{"compound": "Hf2 O8 Ti1 Zr1", "space_group": "No. 121", "system": "+3% (001) biaxial strain, out-of-plane dimension fixed", "method": "MACE-MPA-0 (machine-learned potential)", "energy relative to the unstrained cell [meV/atom]": 33.71, "mean in-plane stress, positive in tension [GPa]": 15.16}
{"compound": "W7Nb", "space_group": "P-4m2", "method": "GFN1-xTB (tight binding)", "volume [Å³ per atom]": 17.4}